{"compound": "BaSrAl7Ge", "space_group": "P4mm", "method": "PBE+D3", "electronic DOS in a window of about ±0.2 eV centered on the Fermi energy [states/eV per atom]": 0.338}
{"compound": "ZrSeTe", "system": "2D sheet, isotropic in-plane strain of -1%", "method": "PW91", "electronic DOS in a window of about ±0.2 eV centered on the Fermi energy [states/eV per atom]": 0.253}
{"compound": "Hf2SSe2Te", "system": "sheet, on the lattice of Pt2SSe2Te", "method": "DFT-PBE", "electronic DOS in a window of about ±0.2 eV centered on the Fermi energy [states/eV per atom]": 0.163}
{"compound": "ordered Sn0.9Si0.1", "space_group": "R3m, rhombohedral", "method": "r²SCAN+rVV10", "remark": "doubtful", "electronic DOS in a window of about ±0.2 eV centered on the Fermi energy [states/eV per atom]": 0.042}